First-principles data

YScCu2Ga2 (P-3m1)
functional: MGGAC
near-Fermi-level density of states (DOS, window half-width ≈ 0.2 eV): 0.383 states/eV per atom

GeSiC (Imm2), +3% uniaxial strain along [100]
functional: r2SCAN+rVV10
near-Fermi-level density of states (DOS, window half-width ≈ 0.2 eV): 0.018 states/eV per atom
energy difference ΔE with respect to the unstrained lattice: 10.00 meV/atom
axial stress under uniaxial loading (tensile positive): 7.491 GPa

TiMo2Sb (P42/mmc)
functional: HSE06
near-Fermi-level density of states (DOS, window half-width ≈ 0.2 eV): 0.425 states/eV per atom

Sr2Mg2Au2Si3Ge (C2)
functional: PBEsol
near-Fermi-level density of states (DOS, window half-width ≈ 0.2 eV): 0.252 states/eV per atom

SrNi2Si2 (I4/mmm), -2.4% biaxial strain in the (001) plane
functional: LDA (VWN)
near-Fermi-level density of states (DOS, window half-width ≈ 0.2 eV): 0.580 states/eV per atom

La2CdSi (Pmmm)
functional: MS-B86bl
near-Fermi-level density of states (DOS, window half-width ≈ 0.2 eV): 0.691 states/eV per atom

LaNiGe (P4/nmm)
functional: HSE06
near-Fermi-level density of states (DOS, window half-width ≈ 0.2 eV): 0.566 states/eV per atom

VFeCoAl (F-43m)
functional: optB88-vdW+SOC
near-Fermi-level density of states (DOS, window half-width ≈ 0.2 eV): 0.813 states/eV per atom
largest atomic spin magnetic moment: 0.578 μ_B
maximum magnitude of the site-projected orbital moment: 0.008 μ_B

Mg2Y3In (P-3m1)
functional: PBEsol
near-Fermi-level density of states (DOS, window half-width ≈ 0.2 eV): 0.957 states/eV per atom
Hill-averaged shear modulus G_H: 29.39 GPa
VRH Young's modulus: 74.13 GPa
stiffness matrix element C11: 108.9 GPa
stiffness matrix element C12: 31.21 GPa
stiffness matrix element C13: 16.33 GPa

VMoIrCu (Pmmm)
functional: MS-PBEl
near-Fermi-level density of states (DOS, window half-width ≈ 0.2 eV): 0.602 states/eV per atom
⟨v_F⟩: 4.570 10⁵ m/s

HgCdSn2Sb4 (I-4)
functional: rev-vdW-DF2
near-Fermi-level density of states (DOS, window half-width ≈ 0.2 eV): 0.059 states/eV per atom

Heusler MgNi2In
functional: LDA
near-Fermi-level density of states (DOS, window half-width ≈ 0.2 eV): 0.549 states/eV per atom
⟨v_F⟩: 6.145 10⁵ m/s
orientationally averaged unscreened plasma frequency: 6.861 eV
⟨ρλ⟩ (orientational average): 7.313 10⁻¹⁶ Ω m²